crystal & case & method & remark & log10[uptake rate on Si$_3$N$_4$ / uptake rate on SiO$_2$] at 150 °C & log10[uptake rate on Si$_3$N$_4$ / uptake rate on SiO$_2$] at 250 °C & log10[uptake rate on Si$_3$N$_4$ / uptake rate on SiO$_2$] at 350 °C \\
\hline
amorphous Si3N4 with 4.3 NH2 and 4.3 NH per nm² versus amorphous SiO2 with 4.1 OH per nm² & initial uptake of HfCl4 after the inhibitor butanal (100 Pa; a layer with a one-molecule gap in each cell wherever it stays), precursor at 10 Pa & transition-state theory on rev-vdW-DF2//r2SCAN+rVV10 (no better than guessing on published processes) & this method missed its lab check on sticking probabilities; first steps on ideal surfaces, not a film's selectivity; one patch of a glass that a learned potential made; the slab has a lower form; this approach missed its lab check on selectivity & 0.1 & 0.4 & 1.0 \\